{"formula": "VNaCs2I6", "sg": "P-3m1", "xc": "PBEsol", "elastic constant C13 [GPa]": 2.01, "elastic constant C33 [GPa]": 12.97, "elastic constant C44 [GPa]": 1.56, "Poisson's ratio (Hill average)": 0.301, "longitudinal speed of sound in a polycrystal [km/s]": 1.827, "transverse speed of sound in a polycrystal [km/s]": 0.974}
{"formula": "Rh4Ni", "sg": "R-3m", "xc": "PBEsol", "elastic constant C13 [GPa]": 147.7, "elastic constant C33 [GPa]": 522.3, "elastic constant C44 [GPa]": 138.7, "largest spin moment on one atom [μB]": 0.518, "Poisson's ratio (Hill average)": 0.264, "longitudinal speed of sound in a polycrystal [km/s]": 6.358}
{"formula": "NbAu3Se3Te", "sg": "R3m", "xc": "PBEsol", "elastic constant C13 [GPa]": 25.23, "elastic constant C33 [GPa]": 48.48, "elastic constant C44 [GPa]": 21.72, "median energy of the optical transitions [eV]": 3.306, "Poisson's ratio (Hill average)": 0.275, "longitudinal speed of sound in a polycrystal [km/s]": 2.754}
{"formula": "Sc2TlRbSe4", "sg": "P-6m2", "xc": "GAM", "elastic constant C13 [GPa]": 20.27, "elastic constant C33 [GPa]": 70.87, "elastic constant C44 [GPa]": 17.67, "Poisson's ratio (Hill average)": 0.265, "longitudinal speed of sound in a polycrystal [km/s]": 3.561, "transverse speed of sound in a polycrystal [km/s]": 2.015}
{"formula": "AgBGeS4", "sg": "I-4", "xc": "r2SCAN", "elastic constant C13 [GPa]": 51.71, "elastic constant C33 [GPa]": 78.21, "elastic constant C44 [GPa]": 29.32, "Poisson's ratio (Hill average)": 0.322, "longitudinal speed of sound in a polycrystal [km/s]": 4.844, "transverse speed of sound in a polycrystal [km/s]": 2.482}
{"formula": "ZnAt2", "sg": "I-42d", "xc": "HSE06", "elastic constant C13 [GPa]": 6.63, "elastic constant C33 [GPa]": 14.02, "elastic constant C44 [GPa]": 8.00, "Poisson's ratio (Hill average)": 0.204, "longitudinal speed of sound in a polycrystal [km/s]": 1.430, "transverse speed of sound in a polycrystal [km/s]": 0.871}
{"formula": "Ni9FeTi2", "sg": "P4/mmm", "xc": "r2SCAN", "elastic constant C13 [GPa]": 162.9, "elastic constant C33 [GPa]": 312.9, "elastic constant C44 [GPa]": 142.4, "largest spin moment on one atom [μB]": 3.336, "Poisson's ratio (Hill average)": 0.281, "longitudinal speed of sound in a polycrystal [km/s]": 6.533}
{"formula": "Li3TaSe4", "sg": "I-42m", "xc": "PBEsol", "elastic constant C13 [GPa]": 21.85, "elastic constant C33 [GPa]": 34.18, "elastic constant C44 [GPa]": 8.07, "Poisson's ratio (Hill average)": 0.368, "longitudinal speed of sound in a polycrystal [km/s]": 2.887, "transverse speed of sound in a polycrystal [km/s]": 1.321}